{"compound": "Ga4AlP2As3", "space_group": "R3m, no. 160", "system": "+1.5% equibiaxial strain in (0001)", "method": "hybrid DFT (HSE06)", "computed band gap [eV]": 1.7}
{"compound": "AgCuAl2Se4", "space_group": "I-42m, no. 121", "method": "PET-OMat-S+D3(BJ) (machine-learned potential)", "Voigt–Reuss–Hill shear modulus [GPa]": 20.49, "polycrystalline Young's modulus (Hill) [GPa]": 55.77, "elastic constant C11 [GPa]": 82.74, "elastic constant C12 [GPa]": 60.31, "elastic constant C13 [GPa]": 56.91, "elastic constant C33 [GPa]": 88.32}
{"compound": "BaSr2SnC", "space_group": "P4/mmm, no. 123", "method": "hybrid DFT (HSE06)", "formation energy per atom [eV per atom]": 0.1}
{"compound": "Zr2Ti2BiSb", "space_group": "I4mm", "method": "DFT (r2SCAN)", "remark": "without LO-TO splitting", "ω_max(Γ) [cm-1]": 290}
{"compound": "Zr3TiO8", "space_group": "P-43m, no. 215", "system": "-1.6% equibiaxial strain in (001)", "method": "HSEsol", "computed band gap [eV]": 5.1}
{"compound": "stannite copper zinc tin sulphide", "system": "uniaxially strained by +3% along [100], zero transverse strain", "method": "r2SCAN0", "computed band gap [eV]": 1.9}
{"compound": "Sr2LaTaO6", "space_group": "C2/m, no. 12", "method": "hybrid DFT (HSE06)", "average volume per atom [A^3/atom]": 15}
{"compound": "aluminum(III) oxide", "space_group": "R-3, no. 148", "method": "DFT (r2SCAN)", "Voigt–Reuss–Hill shear modulus [GPa]": 143.3, "polycrystalline Young's modulus (Hill) [GPa]": 351.0, "elastic constant C11 [GPa]": 497.0, "elastic constant C12 [GPa]": 135.1, "elastic constant C13 [GPa]": 78.03, "experiment": "Al2O3 (phase not stated): shear modulus = 148.14 GPa; Al2O3 (sapphire, R-3c): Young's modulus = 386 GPa"}